Computed values

Y$_2$Zn$_5$Ge (#63); r²SCAN; bulk modulus: 88 GPa
ScIr3B2 (P6/mmm); r²SCAN; bulk modulus: 273 GPa
MAX-phase Mo$_2$GaC; r²SCAN; bulk modulus: 204 GPa
MgCu$_2$In$_2$ (#59); r²SCAN; bulk modulus: 78 GPa
MgNi$_4$Al$_3$ (#166); r²SCAN; bulk modulus: 153 GPa
Y3Mg2Au3Sn (Amm2); r²SCAN; bulk modulus: 83 GPa
delafossite PdCrO$_2$; r2SCAN+U; bulk modulus: 189 GPa
C$_{10}$H$_7$BrN$_2$O$_2$ (#2); r2SCAN+rVV10; bulk modulus: 12 GPa
NiRuAl$_2$ (#123); r²SCAN; bulk modulus: 194 GPa
CaCrNiP$_2$ (#119); r²SCAN; bulk modulus: 76 GPa
SnSbSe$_2$ (#11); r2SCAN+rVV10; bulk modulus: 28 GPa
La$_2$AlGe$_2$ (#15); r²SCAN; bulk modulus: 71 GPa
Ba3Fe2InO8 (P-3m1); r2SCAN+U; bulk modulus: 94 GPa
Sc$_5$RhZn$_4$ (#123); r²SCAN; bulk modulus: 91 GPa
Ba2InO3F (P4/nmm); r²SCAN; bulk modulus: 91 GPa
SrNiRhP2 (I-4m2); r²SCAN; bulk modulus: 82 GPa